tetragonal Cu1 Ir2 Zr1 (space group P4/mmm), neutral C at an interstitial site, 32-atom cell, from the pure elements / mBEEF (remark: doubtful: it includes the strain energy of another functional's geometry) / formation energy: 0.0 eV
AuCu2NiSn2 (space group C2/m), (100) surface, 19.5 Å film / HSE06 / work function: 4.5 eV